CuBC4N4 in P-43m, -4.5% uniaxial strain along [001]
functional: r²SCAN
static dielectric constant: 3.3

27R-silicon carbide, +1.6% biaxial strain in the (0001) plane, other dimensions held
functional: r²SCAN
static dielectric constant: 10.1
observed: unstrained SiC (phase not stated): static permittivity = 10 (labelled high frequency)

K2ThAu2Te4 in C2/m
functional: r²SCAN
remark: doubtful
static dielectric constant: 12.5

CsKRb2Mg4P4 in I4mm, tetragonal, +2% biaxial strain in the (100) plane, other dimensions held
functional: r²SCAN
static dielectric constant: 10.7

Ca2ZrTiN4 in P4mm
functional: PBEsol
remark: doubtful: two programs disagree under PBEsol
static dielectric constant: 48.9

SiO2 in Cc, -0.8% biaxial strain in the (010) plane
functional: r²SCAN
static dielectric constant: 3.8
observed: unstrained SiO2 (amorphous, fused quartz): static permittivity = 3.78 (at 1 kHz)

Mg2CdO3 in Immm
functional: PBEsol
static dielectric constant: 18.8

ZnHfO3 in R-3, rhombohedral
functional: r²SCAN
static dielectric constant: 19.7

SnNb2O6 in C2/c, -1.2% uniaxial strain along [100]
functional: r²SCAN
static dielectric constant: 91.4

CsCdAs in C2/m, monoclinic, on the lattice of CsZnAs
functional: r²SCAN
remark: doubtful
static dielectric constant: 11.2

LaIn2AuO6 in P-1, triclinic
functional: PBEsol
static dielectric constant: 15.4

Na2LaO6I in R-3, rhombohedral, +1% biaxial strain in the (11-20) plane
functional: r²SCAN
static dielectric constant: 16.4